orthorhombic Ti2TaAlIr4Ru8 (Fmm2, No. 42) by r2SCAN → enthalpy of formation -0.4 eV atom⁻¹
cubic Ba2CoPO6 (Fm-3m, No. 225) by MACE-MPA-0 (machine-learned potential) → lowest Γ-point phonon frequency excluding acoustic modes (imaginary reported as negative) -124.0 cm-1